First-principles data

According to DFT (PBEsol), PbSiGe2 (space group #160) (at the lattice parameters of SnSiGe2) has a density of states within about 0.2 eV of the Fermi level of 0.143 states/eV per atom.
According to RPBE, rhombohedral elemental antimony (+1% equibiaxial strain in (0001)) (remark: doubtful: the k-mesh, or the interpolation on it, may be too coarse) has a density of states within about 0.2 eV of the Fermi level of 0.065 states/eV per atom.
According to DFT (LDA), NbMoTiVSi4 (space group #25) (-2.4% equibiaxial strain in (010)) has a density of states within about 0.2 eV of the Fermi level of 0.520 states/eV per atom, an energy relative to the unstrained cell of 12.59 meV/atom and a mean in-plane stress, positive in tension of -6.334 GPa.
According to revTPSS, TiTa (space group #65) (at the lattice parameters of TiW) has a density of states within about 0.2 eV of the Fermi level of 1.466 states/eV per atom and a mean Fermi velocity of 4.199 10⁵ m/s.